compound; case; functional; remark; result
interstitial Ga near the interface of amorphous Al2O3 on amorphous InGaZn4O7; 4.6 Å into the amorphous Al2O3 from interface 2, bonded to 4 O at charge +3, bonded to 1 O at charge +1; r2SCAN; "one site in one model; one charge is only metastable; the same calculation in HSE06 missed its lab check"; (+2/+1) charge transition level above the VBM of amorphous InGaZn4O7 1.59 eV
carbon substituting for oxygen near the interface of amorphous HfO2 on amorphous InGaZn4O7; 0.2 Å into the amorphous HfO2 from interface 1; HISS; "one site in one model; includes a wider rearrangement of the stack; an unsure charge correction; its depth differs with its charge; the same calculation in HSE06 missed its lab check"; (+6/+4) charge transition level above the VBM of amorphous InGaZn4O7 2.76 eV